Computed values

Within GGA-PBEsol, a CsCl-type RuAl bicrystal with S-for-Al substitution at its Σ5 (310)[001] symmetric tilt boundary (1.18 solute atoms/nm²) (remark: not checked against measurements) is found to have a segregation energy from the same sort of site in bulk RuAl (negative if bound) at the most stable site of -0.83 eV.